DFT results

## FeCuSrB2 (I-4m2)
DFT-r2SCAN results
ρ_calc: 5.350 g/cc
⟨d_NN⟩: 2.239 angstrom
unit-cell parameter a: 3.629 angstrom
c: 10.78 angstrom
average distance from the Cu site to its 4 nearest neighbors: 2.011 angstrom

## Mo5Nb3 (Amm2)
DFT-r2SCAN results
ρ_calc: 9.590 g/cc
⟨d_NN⟩: 2.748 angstrom
unit-cell parameter a: 3.196 angstrom
unit-cell edge length b: 12.81 angstrom
c: 6.417 angstrom
average distance from the Nb site to its 14 nearest neighbors: 2.967 angstrom

## YAuTe2 (R-3m)
DFT-PBEsol results
ρ_calc: 6.218 g/cc
⟨d_NN⟩: 2.686 angstrom
unit-cell parameter a: 4.460 angstrom
c: 25.17 angstrom
d_avg (Te site to first-shell neighbours): 2.566 angstrom

## Pt4Ge4Te3S (R3)
DFT-r2SCAN results
ρ_calc: 10.29 g/cc
⟨d_NN⟩: 2.522 angstrom
unit-cell parameter a: 8.745 angstrom
c: 10.87 angstrom
mean separation ⟨d⟩ between tellurium and its 4 closest neighbors: 2.660 angstrom
mean separation ⟨d⟩ between sulfur and its 4 closest neighbors: 2.571 angstrom

## TiVS2Se2 (P-3m1)
r²SCAN+D3(BJ) results
ρ_calc: 4.530 g/cc
⟨d_NN⟩: 2.452 angstrom
unit-cell parameter a: 3.394 angstrom
c: 11.79 angstrom
average distance from the V site to its 6 nearest neighbors: 2.488 angstrom

## VLi2KSe4 (I-42m)
DFT-r2SCAN results
ρ_calc: 3.368 g/cc
⟨d_NN⟩: 2.502 angstrom
unit-cell parameter a: 6.915 angstrom
c: 8.657 angstrom
mean separation ⟨d⟩ between lithium and its 4 closest neighbors: 2.652 angstrom

## Sn7S2SeTe4 (R3m)
DFT-r2SCAN results
ρ_calc: 5.918 g/cc
⟨d_NN⟩: 2.956 angstrom
unit-cell parameter a: 4.346 angstrom
c: 76.39 angstrom
d_avg (Sn site to first-shell neighbours): 3.103 angstrom

## CuLi4NI2 (Immm)
DFT-HSE06 results
ρ_calc: 3.739 g/cc
⟨d_NN⟩: 2.174 angstrom
unit-cell parameter a: 3.810 angstrom
unit-cell edge length b: 6.720 angstrom
c: 12.46 angstrom
average distance from the I site to its 6 nearest neighbors: 2.900 angstrom